Calculated properties

With PBE+D3(BJ), we obtain for P_Se (site 1 of 2) in Ti2SSe2Te in P-3m1 (doped with 25% phosphorus) a mean distance from the doped site to its 3 nearest neighbours of 2.384 Å and a change in volume per atom of -3.182 %. With PET-OMat-S (machine-learned potential), we obtain for Ge_Ga in wurtzite gallium monoarsenide in P6_3mc (on 1 of 24 sublattice sites) a substitution energy of 0.90 eV.